Calculated properties

[r2SCAN meta-GGA] pyrochlore lutetium dititanate, P = 4.5 GPa: total (electronic + ionic) dielectric constant = 150
[DFT (PBEsol)] AlGaInP3 (P3m1) (remark: doubtful): total (electronic + ionic) dielectric constant = 12
[DFT (PBEsol)] RhCsTe2 (R-3m) (remark: doubtful): total (electronic + ionic) dielectric constant = 20
[r2SCAN meta-GGA] CaAgAsS4 (I-4): total (electronic + ionic) dielectric constant = 8
[DFT (PBEsol)] GePbS4 (I-4) (remark: doubtful): total (electronic + ionic) dielectric constant = 14
[DFT (PBEsol)] B-divanadium pentoxide (C2/c), applied [001]–[010] shear of +4.5%: total (electronic + ionic) dielectric constant = 68 [measured: unstrained V2O5 (Pmmn): static permittivity 13.84]
[r²SCAN+D3(BJ)-ATM] Sr6S5Se (C2/m): total (electronic + ionic) dielectric constant = 10
[DFT (PBEsol)] GaBiSSe3 (P1) (remark: doubtful): total (electronic + ionic) dielectric constant = 13
[DFT (PBEsol)] Zn4Be2S2TeSe3 (C2): total (electronic + ionic) dielectric constant = 10
[DFT-LDA] TlMgO6I (P312) (remark: doubtful): total (electronic + ionic) dielectric constant = 15
[SOGGA] CdSiN2 (I-42d), under biaxial strain of -2.4% in the (001) plane: total (electronic + ionic) dielectric constant = 10
[r2SCAN meta-GGA] zinc gallium oxide spinel, -1.5% [111] uniaxial strain, lateral dimensions fixed: total (electronic + ionic) dielectric constant = 10 [measured: unstrained ZnGa2O4 (spinel, Fd-3m): static permittivity 9.8 (ceramic)]
[r2SCAN meta-GGA] CaBiSbTiO6 (R3) (remark: doubtful: two programs disagree under PBEsol): total (electronic + ionic) dielectric constant = 21
[r²SCAN+D3(BJ)] HfLa2MgO6 (R-3), using the MgLa2GeO6 cell parameters: total (electronic + ionic) dielectric constant = 26
[DFT (PBEsol)] ZrAg3F7 (Cm): total (electronic + ionic) dielectric constant = 13
[r2SCAN meta-GGA] TlIn2RbSe4 (P-6m2), under biaxial strain of +2% in the (10-10) plane: total (electronic + ionic) dielectric constant = 20